DFT results

## ZnSnO2, nanosheet
PBE results
remark: doubtful
ionization potential: 4.20 eV